DFT results

SrZrN2 [P4/nmm] was studied in r2SCAN shifted to the HSE06 gap, where its refractive index perpendicular to the c axis at 589 nm equals 2.61 and its refractive index nc at 589 nm equals 2.68.
Within r2SCAN+U, Mo9O26 [P2/c] is found to have a total magnetic moment per atom of 0.00 μB per atom.